Calculated properties

Ag substituting for Al at the Σ3 (111)[1-10] symmetric tilt grain boundary in CsCl-type RuAl, 3.24 solute atoms per nm² by PBEsol + Landauer transport (remark: the same calculation in r2SCAN missed its lab check on pure metals' clean boundaries; may not be converged) → added area-specific resistance vs. the undoped boundary -0.42 fΩ m², specific resistance (resistance × area) 1.08 fΩ m², 1 − T̄ (T̄ = mean electron transmission probability) 59.9 %, G/A (Landauer) 0.5562 ×10¹⁵ S/m²
the gas-phase dissociative ionization e⁻ + CoH(cod) → CoH⁺ + cod + 2 e⁻, cod: 1,5-cyclooctadiene by ωB97M-V//ωB97X-D3(BJ) (remark: not checked against measurements; a ground state's spin is unsure) → thermochemical onset at 0 K 9.55 eV
gaseous MoMe5, name: pentamethylmolybdenum by G0W0@ωB97X-D3(BJ)//ωB97X-D3(BJ) (remark: not checked against measurements) → vertical ionization energy from occupied level 1 (counted from the HOMO, degenerate levels as one) 7.3 eV, vertical ionization energy from occupied level 2 (counted from the HOMO, degenerate levels as one) 9.4 eV, vertical ionization energy from occupied level 3 (counted from the HOMO, degenerate levels as one) 10.0 eV, vertical ionization energy from occupied level 4 (counted from the HOMO, degenerate levels as one) 10.4 eV, vertical ionization energy from occupied level 5 (counted from the HOMO, degenerate levels as one) 10.8 eV, vertical ionization energy from occupied level 6 (counted from the HOMO, degenerate levels as one) 12.4 eV
bare (100) face of Au, recoil ejection of Au from the surface, kick along the outward normal to the outermost Au, 8 Au-Au bonds to the surface, 1.35 nm² cell at 0 K by DFT (r2SCAN) → mean Au-Au anchoring bond length, pre-kick 2.89 Å, pre-kick Bader charge of the kicked Au -0.04 e, mean Bader charge ⟨q_Au⟩ of its bonding partners before the recoil 0.00 e
reaction Ru(acac)2(CO)2(g) + 11/6 SiH3Cl(g) → RuSi(s) + 1/6 SiHCl3(g) + 2 CH3CHO(g) + 4/3 CH3CCH(g) + 2/3 SiCl2(g) + 4 CO(g) + 3 H2(g), acac: acetylacetonate by ωB97M(2) with measured sublimation enthalpies and rev-vdW-DF2's formation energy of the solid (remark: the same calculation in ωB97M-V missed its lab check) → reaction enthalpy ΔH at T = 298 K 5.83 eV
Be-doped polar orthorhombic Hf0.5Zr0.5O2 (Pca2₁) with Be on 3.12% of cation sites and charge-compensating vacancies on 1.56% of O sites, (111) film, ε_xx = ε_yy = +2%, single SQS cell (Zr16Hf15BeO63), lowest unconstrained switching pathway found, 32 f.u. switched by DFT-LDA (remark: not checked against measurements; the saddle is unconfirmed) → polarization reversal barrier 24.2 meV per formula unit
the gas-phase protolysis TaI5 + H2O2 → Ta(OOH)I4 + HI by r²SCAN-D4//ωB97X-D3(BJ) (remark: the same calculation in ωB97M-V missed its lab check on activation energies) → activation enthalpy at 298 K relative to the separated reactants on the singlet surface 5.3 kJ mol⁻¹
amorphous In-Ga-Zn oxide (In:Ga:Zn = 1:1:2), O atom (of a hydroxyl; neighbours Zn at 2.08 Å (which has 5 O), In at 2.10 Å (5 O), Zn at 2.22 Å (4 O); H at 1.016 Å; 1.02 Å from the defect) at interstitial H (charge -1; as a hydroxyl; nearest metals Zn at 2.2 Å, In at 2.4 Å, Zn at 2.4 Å, Zn at 2.7 Å and Zn at 3.0 Å) by DFT (r2SCAN) (remark: not checked against measurements; a learned potential made the glass; it may ionize in a larger cell; metals trap two of the electrons, and in HSE06 such forms are almost never as stable as charge +1; without the cell's charged background, about 0.2 eV higher per unit of positive charge; with the core hole its sign may differ) → initial-state chemical shift of the O 1s binding energy from its mean in the defect-free film -0.20 eV, initial-state contribution to the O 1s binding energy shift, referenced to the same atom with no defect present -0.20 eV